Calculated properties

## CaYPt4Zn2 (space group P-6m2)
optB88-vdW results
average DOS within approximately ±0.2 eV of the Fermi level: 0.392 states/eV per atom